Simulation summary

formula, case, method, remark, result
amorphous InGaZnO4 (cooled at 270 K/ps), "O atom (bonded to 1 In and 3 Zn; 2.71 Å from the defect) at an O vacancy (charge 0; the missing O was bonded to 1 In, 1 Ga and 2 Zn; nearest metals Ga at 1.5 Å, In at 1.9 Å, Zn at 2.2 Å, Zn at 2.5 Å and In at 3.5 Å)", r2SCAN meta-GGA, not checked against measurements; a learned potential made the glass; with the core hole its sign may differ, "O 1s binding energy shift in the initial-state approximation, relative to the O mean in the pristine film 0.21 eV; initial-state O 1s core-level binding energy shift relative to the same atom in the defect-free structure 0.25 eV"
gas-phase electron-impact dissociative ionization SnH2(AsH3) + e⁻ → AsH3⁺ + SnH2 + 2e⁻, -, CCSD(T)//ωB97X-D3(BJ), not checked against measurements, thermochemical threshold Eth(0 K) 10.16 eV
amorphous Al2O3 with 7.2 OH/nm², "reaction [CH3S]* + MoCl5 → Cl* + [CH3S]MoCl4 at a full inhibitor layer of methanethiol (bound by MeSH + OH* → CH3S* + H2O; 4.5 per nm²), less one molecule per cell,, cell footprint 1.11 nm²", HSE06-D3(BJ)//r2SCAN+rVV10, not checked against measurements; one patch of a glass that a learned potential made; the slab has a lower form, "reaction energy to the adsorbed products, relative to the separated reactants -1.96 eV; ΔE, separated reactants → separated products -0.94 eV"
"H atom transfer from adsorbed C2H4 to the Si-terminated (112) surface of tetragonal MoSi2, leaving CH2CH*", -, r2SCAN+rVV10//rev-vdW-DF2, the same calculation in rev-vdW-DF2 missed its lab check; the surface itself rearranges, barrier height from the adsorbed reactant to the transition state 1.27 eV; transition-state energy relative to the gas-phase reactant -0.24 eV